When LaZnCd (P63/mmc) is calculated with WC (remark: doubtful: it includes the strain energy of another functional's geometry), the mixing enthalpy with respect to P6/mmm LaCd2 and P6/mmm LaZn2 is 26.14 meV per atom.
When La2ZnCd3 (P-6m2) is calculated with LDA+SOC (remark: doubtful: it includes the strain energy of another functional's geometry), the mixing enthalpy with respect to P6/mmm LaCd2 and P6/mmm LaZn2 is 21.41 meV per atom.